{"formula": "Ga2AlAg3Se6", "sg": "#157", "xc": "HSE06", "remark": "doubtful: the cell and its end members may not have kept one structure", "energy relative to the composition-weighted average of AgAlSe2 and AgGaSe2 in their P3m1 forms [meV/atom]": 0.581}
{"formula": "AlCuRh", "sg": "#164", "xc": "r2SCAN-L", "ΔE_f [eV/atom]": -0.56}